Computed values

At the r2SCAN+rVV10 level, a surface Mo atom (bonded to 10 Mo, and to N of the adsorbate; 0.2 Å above the adsorbate-free surface's top heavy atom; one of 3 alike) beside intact adsorbed Hf(NEt2)4 on adsorbate-free Mo(110) (θ = 0.65 nm⁻²) shows a smallest bond length d(Mo–Mo) of 2.70 Å, a d_max(Mo–Mo) of 3.18 Å and a length of the Mo-N bond to the adsorbed species of 2.41 Å.